DFT results

formula, method, remark, result
"S/β-Si3N4(0001) (single adatom, clean surface)", r2SCAN+rVV10, "the adatom is metastable, as it's lower once it enters or rearranges the surface; the surface is metastable, as it has a lower form", "shortest distance to an N atom at the most stable adsorption site 1.76 Å; adatom height at the lowest-energy site, relative to the outermost atom of the clean surface 1.03 Å; atoms-in-molecules (AIM) charge at the lowest-energy site -0.24 e; magnitude of the adatom's Hirshfeld magnetic moment (spin only) at the lowest-energy site 0.00 Bohr magnetons"
isolated Ta adatom on the bare GaN(10-10) surface, r2SCAN+rVV10, -, "closest N separation at the diffusion saddle point (lowest-barrier hop) 1.79 Å; adatom height at the transition state of the easiest hop, relative to the clean surface's outermost atom 1.61 Å; atoms-in-molecules (AIM) charge at the saddle point of the minimum-barrier hop 0.93 e; abs(μ_spin) on the adatom (Hirshfeld, easiest-hop saddle) 2.15 Bohr magnetons"